{"compound": "Pca2_1 ZrO2 (110) slab in vacuum (8 cation layers)", "system": "c-axis polarization, 5 H2O added to each side of the slab, in-plane cell area 37 Å²", "method": "PBEsol on r2SCAN+rVV10 geometries", "remark": "not checked against measurements", "energy relative to the bulk monoclinic (P21/c) phase and free H2O at 0 K [meV per cation]": -238.2, "energy of the crystal that it was cut from relative to the bulk monoclinic (P21/c) phase [meV per cation]": 52.3}